NiSi2 [Fm-3m], free-standing [110] nanowire (d = 1.34 nm), 41 atoms/cell, cell formula Ni14Si27; RPBE on rescaled r²SCAN geometries (remark: not checked against measurements); formation energy per atom relative to the bulk compound at 0 K (chemical potential of excess atoms taken from nickel metal) 0.281 eV atom⁻¹; nominal-area surface energy γ (0 K, excess atoms at the chemical potential of bulk Ni metal) 1.12 J m⁻²
Cu [Fm-3m], free-standing 1.24 nm thick (111) film, 6 atomic layers; DFT-r2SCAN (remark: not checked against measurements); formation energy per atom relative to the parent bulk crystal at 0 K 0.177 eV atom⁻¹; effective surface energy γ_eff at 0 K (excess energy per nominal area) 1.54 J m⁻²
CoSi [P2_13], freestanding 1.75 nm (100) film, 32 atomic layers, both surfaces Co/Si-terminated and cleaved 0.87 Å above the next Co/Si layer; RPBE on rescaled r²SCAN geometries (remark: not checked against measurements); formation energy per atom relative to the parent bulk crystal at 0 K 0.136 eV atom⁻¹; effective surface energy γ_eff at 0 K (excess energy per nominal area) 1.76 J m⁻²
TaAs [I4_1md], free-standing [100] nanowire (d = 1.24 nm), 24 atoms/cell, cell formula Ta12As12; DFT-r2SCAN (remark: not checked against measurements; partly reconstructed from the ideal cut; magnetic here, unlike the bulk, perhaps spuriously); formation energy per atom relative to the parent bulk crystal at 0 K 0.684 eV atom⁻¹; effective surface energy γ_eff at 0 K (excess energy per nominal area) 1.96 J m⁻²